Simulation summary

| crystal | space group | theory | result |
|---|---|---|---|
| rhombohedral barium niobium oxide Ba2Nb15O32 | R-3, No. 148 | r²SCAN | nearest neighbours (Nb–O) 1.89 Å; nearest neighbours (Ba–O) 2.94 Å |
| orthorhombic Ba2Pd4Al3 intermetallic | Cmce, No. 64 | r²SCAN | nearest neighbours (Pd–Al) 2.54 Å; nearest neighbours (Ba–Pd) 3.03 Å |
| orthorhombic Mg5PdAu6 intermetallic | Immm, No. 71 | r²SCAN | nearest neighbours (Mg–Au) 2.75 Å; nearest neighbours (Pd–Au) 2.87 Å |
| orthorhombic Ba2Ag4In5 intermetallic | Fmmm, No. 69 | r²SCAN | nearest neighbours (Ag–In) 2.80 Å; nearest neighbours (Ba–Ag) 3.49 Å |
| monoclinic Ba7CuAu4 intermetallic | Cm, No. 8 | r²SCAN | nearest neighbours (Ba–Cu) 3.23 Å; nearest neighbours (Ba–Au) 3.26 Å |
| tetragonal Cs2Sr2AsP | P4mm, No. 99 | r2SCAN+rVV10 | nearest neighbours (Sr–P) 3.05 Å; nearest neighbours (Sr–As) 3.11 Å; nearest neighbours (Cs–As) 3.54 Å; nearest neighbours (Cs–P) 3.56 Å |
| LaGa2Ge | P4/mmm | r²SCAN | nearest neighbours (Ga–Ga) 3.10 Å; nearest neighbours (La–Ge) 3.10 Å |
| cubic ZnGaBi intermetallic | F-43m, No. 216 | r²SCAN | nearest neighbours (Zn–Bi) 2.86 Å; nearest neighbours (Zn–Ga) 2.86 Å |
| Gd2B4O9 | P-1 | r²SCAN | nearest neighbours (B–O) 1.36 Å; nearest neighbours (Gd–O) 2.29 Å |
| hexagonal lanthanum zinc aluminum selenide La3ZnAlSe7 | P63, No. 173 | r2SCAN+rVV10 | nearest neighbours (Al–Se) 2.35 Å; nearest neighbours (Zn–Se) 2.37 Å; nearest neighbours (La–Se) 2.98 Å |
| tetragonal Ti12CuZn3 intermetallic | P4/mmm, No. 123 | r²SCAN | nearest neighbours (Ti–Cu) 2.80 Å; nearest neighbours (Ti–Ti) 2.80 Å; nearest neighbours (Ti–Zn) 2.83 Å |
| triclinic CsHS6 | P-1, No. 2 | r2SCAN+rVV10 | nearest neighbours (H–S) 1.44 Å; nearest neighbours (S–S) 2.04 Å; nearest neighbours (Cs–S) 3.53 Å |